Calculated properties

At the r2SCAN level, beta-OsP4 shows a static relative permittivity of 18.9.
At the r2SCAN and r2SCAN+rVV10 level, TeO2 in P-1, No. 2 shows a static relative permittivity of 21.8. Experiment gives TeO2 (P41212) a static permittivity of 23.4 (single crystal, 298 K).
At the r2SCAN level, Hf3N4 in C2/m, No. 12 shows a static relative permittivity of 42.9. In experiments on Hf3N4 (amorphous), the static permittivity is 30 (film, grown by atomic layer deposition).
At the r2SCAN level, MgZn2SeO6 in C2/c shows a static relative permittivity of 11.6.
At the r2SCAN and r2SCAN+rVV10 level, PtCs2Sb2 in Cmcm, No. 63 shows a static relative permittivity of 12.7.
At the r2SCAN level, GaBaGeH in P3m1, No. 156 shows a static relative permittivity of 21.3.
At the r2SCAN level, TiZnF6 in R-3, No. 148 shows a static relative permittivity of 8.6.
According to r2SCAN+U and HSE06, V(CO3)2 in P21/c has a static relative permittivity of 14.6.
According to r2SCAN+U and HSE06, VMn2SbO6 in P2_1/c, No. 14 has a static relative permittivity of 23.5.
According to r2SCAN, AgYSrS3 in P2_1/m, No. 11 has a static relative permittivity of 14.1.
According to r2SCAN, Cu2YLaO4 in P-3m1, No. 164 has a static relative permittivity of 11.7.
At the r2SCAN+U+rVV10 and HSE06 level, MnCoS2 in P-4m2, No. 115 shows a static relative permittivity of 10.3.
According to r2SCAN and r2SCAN+rVV10, YPSe3S in P-1, No. 2 has a static relative permittivity of 8.7.
According to r2SCAN and r2SCAN+rVV10, SnSe2 in I-42d, No. 122 has a static relative permittivity of 11.1. Measurements on SnSe2 (P-3m1) find a static permittivity of 23.2 (in the basal plane, infrared reflectivity).
According to r2SCAN, Ti2FePtSb2 in I-42d has a static relative permittivity of 32.5.
At the r2SCAN and r2SCAN+rVV10 level, BaAs2 in Pc, No. 7 shows a static relative permittivity of 19.7.
According to r2SCAN, Nb2BaO6 in C222_1, No. 20 has a static relative permittivity of 47.7. Experimentally, Nb2BaO6 (orthorhombic) has a static permittivity of 30 (ceramic, at microwave frequencies).
At the r2SCAN+U and HSE06 level, MgCr2O6 in Amm2 shows a static relative permittivity of 5.9.
At the r2SCAN+rVV10 and HSE06 level, tolbachite (CuCl2) shows a static relative permittivity of 5.9. In experiments on it, the static permittivity is 10 (at 3 MHz).
At the r2SCAN level, TiPb4O6 in Cc, No. 9 shows a static relative permittivity of 22.6.
At the r2SCAN level, WScN3 in P2_1/m, No. 11 shows a static relative permittivity of 20.1.
At the r2SCAN level, BaZr4As6O24 in R-3, No. 148 shows a static relative permittivity of 12.3.
At the r2SCAN level, La2O2Se in I4/mmm, No. 139 shows a static relative permittivity of 25.0.
At the r2SCAN level, CuBa2O2F in R-3m, No. 166 shows a static relative permittivity of 11.3.
At the r2SCAN and r2SCAN+rVV10 level, rhombohedral SbI3 in R-3, No. 148 shows a static relative permittivity of 16.7. As measured, it has a static permittivity of 9.1 (at 3.75e8 Hz).
According to r2SCAN, Na3ScCl6 in P21/c has a static relative permittivity of 10.0.
At the r2SCAN level, WSc6O12 in R-3, No. 148 shows a static relative permittivity of 30.1.
At the r2SCAN and r2SCAN+rVV10 level, InMg2AgSe4 in Cm, No. 8 shows a static relative permittivity of 9.0.
At the r2SCAN+U and HSE06 level, BaCoS2O8 in P-1, No. 2 shows a static relative permittivity of 8.8.
According to r2SCAN, AlBaBO4 in Cm, No. 8 has a static relative permittivity of 9.6.
According to r2SCAN and r2SCAN+rVV10, Ga2Mg2SeS4 in P-3m1, No. 164 has a static relative permittivity of 9.7.
At the r2SCAN level, CuHoS2 in Pnma, No. 62 shows a static relative permittivity of 14.6.